V_O + H near the interface of a-HfO2 on a-SiO2, 2.0 Å into the amorphous HfO2 from interface 1 by r2SCAN meta-GGA (remark: one site in one model; the passivant doesn't stay bonded at the defect; a nearby site is lower; a lower state of another sort isn't counted; includes a wider rearrangement of the stack; the same calculation in HSE06 missed its lab check) → ε(+3/+1) − E_VBM, a-HfO2 1.71 eV
interstitial H atom in the vicinity of the a-HfO2/a-Al2O3 interface, 5.8 Å into the amorphous HfO2 from interface 1, bonded to 1 O at charge +1, bonded to 3 Hf at charge -1 by TASK (remark: one site in one model; its depth differs with its charge; the same calculation in HSE06 missed its lab check) → ε(+1/-1) − E_VBM, a-HfO2 3.54 eV